Computed values

| Crystal | Symmetry | Case | Method | Remark | Result |
|---|---|---|---|---|---|
| monoclinic gallia | - | H interstitial defect, q = +1, n_def = 1 × 10²⁰ cm⁻³, no scattering by free carriers | PBEsol (partly with r²SCAN force constants) + T-matrix and Boltzmann transport | the same calculation in r2SCAN missed its lab check on dopants that give free carriers; the defect's scattering is probably a little low; rough, as an atom is too loosely held to be harmonic | average phonon-defect scattering rate at 1.5 THz 1.5 ns⁻¹; average phonon-defect scattering rate at 2 THz 48 ns⁻¹; average phonon-defect scattering rate at 3 THz 19 ns⁻¹; average phonon-defect scattering rate at 4 THz 35 ns⁻¹; average phonon-defect scattering rate at 6 THz 54 ns⁻¹ |
| zinc-blende indium(III) phosphide | F-43m | substitutional Se on the P site, q = +1, n_def = 1 × 10²⁰ cm⁻³, no scattering by free carriers | HSE06 (partly with r²SCAN force constants) + T-matrix and Boltzmann transport | the same calculation in r2SCAN missed its lab check on dopants that give free carriers; the defect's scattering is probably a little low | average phonon-defect scattering rate at 0.5 THz 0.013 ns⁻¹; average phonon-defect scattering rate at 1 THz 0.38 ns⁻¹; average phonon-defect scattering rate at 1.5 THz 8.4 ns⁻¹; average phonon-defect scattering rate at 2 THz 27 ns⁻¹; average phonon-defect scattering rate at 3 THz 7.0 ns⁻¹ |